DFT results

* Ru5Rh [P-6m2, #187], (11-20) face, 5.4-Å-thick slab: SOGGA (remark: doubtful: it includes the strain energy of another functional's geometry) γ_surf 3.9 J m⁻²
* K2NaScF6 [I4/m, #87], (100) face, 11.9-Å-thick slab: hybrid DFT (HSE06) calculated band gap 6.8 eV
* HfTa3C2 [C2/m, #12]: DFT (r2SCAN) mean Hf–neighbor distance (3 nearest neighbors) 2.244 angstrom
* Ca4Ag2ZnGa [R-3m], (11-20) surface, 12.8 Å film: WC DOS near EF (about ±0.2 eV) 0.696 states/eV per atom
* CdAs2 [I4122, #98], Pd_Cd center, on 1 of 16 sublattice sites: DFT (r2SCAN) substitution energy 1.0 eV
* Cd6HgSe3Te4 [Imm2, #44]: DFT-LDA calculated occupied-unoccupied gap 0.117 eV
* Zr2NbMoS8 [Imm2, #44], V_S^{0} center (site 4 of 4), supercell size: 24 atoms: rVV10 DOS near EF (about ±0.4 eV) 0.453 states/eV per atom
* In5Te2Se2S [R3m, #160], P_S center, on 1 of 4 sublattice sites: DFT (r2SCAN) lattice constant a 4.205 angstrom, unit-cell parameter c 51.93 angstrom, average distance from the impurity site to the 6 nearest atoms 2.810 angstrom, relative change in volume per atom -1.406 %